Task: estimate the r²SCAN+rVV10//rev-vdW-DF2 result for Hf(cyclo[CCHCHCHCH])Cl3 adsorbed on Hf/N-terminated HfN(100) (remark: the same calculation in rev-vdW-DF2 missed its lab check).
Answer: formation energy (against Hf(s), CH4(g), HCl(g) and H2(g)) -3.64 eV

Q: What does rev-vdW-DF2 on r²SCAN+rVV10 geometries give for one H atom on free-standing pristine hexagonal bilayer SiO2 (remark: barely checked against measurements)?
A: The binding energy (at its deepest site, against the free atom, positive if bound) is 0.16 eV and the energy relative to ½ H2 (at its deepest site) is 2.26 eV.

Task: estimate the r²SCAN-D4/SMD//B3LYP-D4 result for HF-induced splitting of SiH(SiH₃)₂-GeH₃ (SiGe model cluster) at its Si–Ge bond under aqueous conditions (3 further explicit waters, etchant at 1 mol/L, associative path) (remark: this method missed its lab check; no saddle was found, so a constrained structure stands in for it; in ωB97M-V/SMD it lies below a neighboring minimum, so is no barrier from that side).
Answer: Gibbs energy of the second transition state relative to the separated reactants (Si-Ge breaks, 25 °C) 104.1 kJ/mol

Q: What does rev-vdW-DF2 give for CHCH₂CH₂C(a) → CCH₂CH₂C(a) + H(a) on the Ir(211) facet?
A: The C-H distance in the transition state (breaking bond) is 1.43 Å, the magnitude of the transition state's imaginary frequency (rigid slab) is 690 cm-1, the net Bader charge on the adsorbate in the transition state is -0.41 e and the zero-point correction to the forward barrier is -0.12 eV.

Q: What does ωB97M-V//ωB97X-D3(BJ) give for neutral loss of SiF₃ on electron ionization of gaseous (SiF₃)₂O (products: SiF₃O⁺ + SiF₃ + 2 e⁻) (parent molecule: hexafluorodisiloxane) (remark: not checked against measurements)?
A: The thermochemical threshold energy at 0 K is 19.07 eV.

Task: estimate the ωB97X-D3(BJ) result for the post-reactive complex for WOCl₄ + Al(C₂H₅)₃ → WO(C₂H₅)Cl₃ + Al(C₂H₅)₂Cl (ligand exchange, gas phase) (singlet).
Answer: Al-Cl distance (bond that the reaction forms) 2.26 Å and Al-Cl Mayer bond order (bond that the reaction forms) 0.70

Q: What does ωB97X-D3(BJ) give for the gas-phase reaction TiBr₄ + CH₃OH → Ti(CH₃O)Br₃ + HBr?
A: The Ti-O distance (new bond in the first product) is 1.71 Å, the Ti-O Mayer bond order (new bond in the first product) is 1.18, the Hirshfeld charge on the Ti in the first product is 0.40 e, the H-Br distance (new bond in the second product) is 1.42 Å and the H-Br Mayer bond order (new bond in the second product) is 0.99.

Q: What does PBEsol on r²SCAN+rVV10 geometries give for a perovskite SrTiO₃ supercell of 4 formula units with 1 Ti replaced by Y and another 1 by Ta (lowest arrangement found, stress-free, space group P1, pseudocubic axes a ≤ b ≤ c) (remark: this method missed its lab check)?
A: The optical permittivity along a is 5.06, the optical permittivity along b is 4.91 and the optical permittivity along c is 4.92.

Q: What does HSE06 (partly with r²SCAN force constants) + T-matrix and Boltzmann transport give for the point defect Sn_Al in sapphire (alumina) (charge -1, no free-carrier scattering, 1e20 defects/cm³, averaged over directions) (remark: the same calculation in r2SCAN missed its lab check on dopants that give free carriers; the defect's scattering is probably a little low; may not be converged in the phonon mesh)?
A: The lattice thermal conductivity at 200 K is 39.4 W/(m K), the lattice thermal conductivity at 400 K is 19.3 W/(m K) and the lattice thermal conductivity at 600 K is 13.5 W/(m K).

Task: estimate the DFT (r2SCAN) result for a free-standing 1.48 nm thick (110) film of RuAl [Pm-3m] (7 atomic layers, 300 K, current along [001]) (remark: not checked against measurements; magnetic here, unlike the bulk, perhaps spuriously; functionals differ widely on its moments).
Answer: ballistic conductance per width (Fermi level shifted by -0.2 eV) 23.3 G₀/nm, ballistic conductance per width (Fermi level shifted by -0.1 eV) 22.4 G₀/nm, ballistic conductance per width (Fermi level shifted by +0.1 eV) 19.8 G₀/nm and ballistic conductance per width (Fermi level shifted by +0.2 eV) 18.5 G₀/nm

Q: What does RPBE give for a gallium dangling bond back-bonded to three nitrogen atoms near the interface of HfO₂ with the (0001) surface of GaN (0.7 Å into the GaN from interface 1, the Ga face, (0001), of GaN against HfO2, total charge 0, reaction: Ga• + H2 → Ga-H + H) (remark: one path at one site in one model; the released atom ends up bonded, not free; a doubtful saddle; no saddle lies above both ends; not checked against measurements)?
A: The forward barrier is 0.98 eV.

Task: estimate the HSE06 on r²SCAN geometries result for an H atom (neighbours Zn at 1.67 Å (which has 3 O), Ga at 2.01 Å (4 O), In at 2.12 Å (4 O); nearest O at 2.46 and 2.57 Å) at an O vacancy holding one H (charge +1; as H on metal; the missing O was bonded to 1 In, 1 Ga and 2 Zn; nearest metals Ga at 1.8 Å, Zn at 1.9 Å, In at 2.4 Å, Zn at 2.6 Å and Ga at 3.6 Å) in amorphous In-Ga-Zn-O (In:Ga:Zn = 1:3:2) (remark: such values missed their lab check, which had only other elements; a learned potential made the glass; the sign means little, as η is near 1).
Answer: quadrupole coupling C_Q of ²H -0.044 MHz and field-gradient asymmetry η 0.90

Task: estimate the optB88-vdW on rev-vdW-DF2 geometries result for an ordered monolayer of the carboxylic acid C7H6O2 (R-COOH → RCOO* + ½ H2, R = phenyl) on bare Mo(110) surface (3.58 molecules per nm², 1 per cell) (remark: not checked against measurements; noisy by about 0.05 eV).
Answer: work function of the uncoated surface 4.84 eV

Task: estimate the DFT (r2SCAN) result for the Se_Si-Oᵢ complex in silicon (Si) (charge +1, Cs symmetry).
Answer: mean distance from O to 2 Si neighbours (for the defect's O, 64-site cell, one k-point) 1.615 Å and net spin moment 1 μB

Q: What does DFT (r2SCAN) give for an O atom (bonded to 4 Zn; 3.55 Å from the defect) at interstitial H (charge -1; as a hydroxyl; nearest metals Zn at 2.5 Å, Zn at 2.6 Å, In at 2.6 Å, In at 2.8 Å and Ga at 2.9 Å) in amorphous InGaZnO4 (remark: not checked against measurements; a learned potential made the glass; metals trap two of the electrons, and in HSE06 such forms are almost never as stable as charge +1; includes a lasting rearrangement of the glass; without the cell's charged background, about 0.2 eV higher per unit of positive charge; with the core hole its sign may differ)?
A: The initial-state O 1s binding-energy shift (relative to its element's mean in the defect-free film) is 0.09 eV and the initial-state O 1s binding-energy shift (relative to the same atom without the defect) is -0.02 eV.

Q: What does harmonic transition-state theory on RPBE//rev-vdW-DF2 give for *SiF₂CH₃ → *SiFCH₃ + *F on TaSi₂(101̄2) (Si-terminated) (remark: the saddle has no imaginary mode on a rigid slab)?
A: The log10 of the forward rate constant in s⁻¹ (200 °C) is 10.0, the log10 of the forward rate constant in s⁻¹ (300 °C) is 10.4 and the log10 of the forward rate constant in s⁻¹ (400 °C) is 10.7.